HCOOH* → HCO* + OH* on Ir(211) precovered with 12.8 F atoms/nm², simulation cell of 1.09 nm² in the surface plane
functional: harmonic transition-state theory on rev-vdW-DF2
remark: this method missed its lab check on clean surfaces' barriers; the layer rearranges into a higher form than its reference, and a lower one may exist; the barrier may be too high, as the path starts above the reactants' lowest state
log₁₀(k_−1/s⁻¹), reverse step, per site with θ = 1 for each reacting adsorbate, T = 300 °C: 5.5

the reaction chd* → cyclo[CH2CHCHCHCHCH]* + H* on Ru(0001) precovered with 0.6 cymene per nm², 1.59 nm² cell, chd: 1,3-cyclohexadiene, cymene: p-cymene
functional: harmonic transition-state theory on optB88-vdW//rev-vdW-DF2
remark: the same calculation in rev-vdW-DF2 missed its lab check on clean surfaces' barriers; any barrier to entering the layer is left out; may be too fast, as any rise to the separated fragments isn't counted
log10 of the reactive sticking coefficient at 300 °C, neglecting site blocking by the layer: 0.0

MoP (P6̄m2), N at a vacancy trap on the Mo sublattice
functional: RPBE on rescaled r2SCAN geometries
remark: not checked against measurements
log10 of the vacancy concentration per host atom required to trap 50% of the N at 100 °C: -13.1
log10 of the vacancy concentration per host atom required to trap 50% of the N at 400 °C: -7.5
log10 of the vacancy concentration per host atom required to trap 50% of the N at 800 °C: -4.9

Ga₂O₃ (amorphous), Ga atom (neighbours O at 1.81, 1.90, 1.92 and 2.03 Å; nearest metal Ga at 2.84 Å; 2.18 Å from the defect) at an O vacancy with one H 2.1 Å away (charge 0; as H on metal; the missing O was bonded to 2 Ga; the metals nearest to the vacant site are Ga at 1.2 Å, Ga at 2.2 Å, Ga at 3.2 Å, Ga at 3.5 Å and Ga at 3.5 Å)
functional: LAK on r2SCAN geometries
remark: a learned potential made the glass; this form is never the stable one in HSE06
local s spin magnetization inside the PAW sphere: 0.009 electrons
p spin population ρp inside the atom's PAW sphere: 0.014 electrons
d-orbital spin population in the atom's PAW sphere: 0.008 electrons